rigid-ion Morse (force field) gives alpha-quartz germanium(IV) oxide (-1.2% (0001) biaxial strain) an E_strain of 0.598 meV per atom and a ⟨σ_∥⟩ (tension positive) of -0.493 GPa. PET-OMat-S (machine-learned potential) gives bcc elemental iron (+3% (001) biaxial strain) an E_strain of 13.88 meV per atom and a ⟨σ_∥⟩ (tension positive) of 6.312 GPa.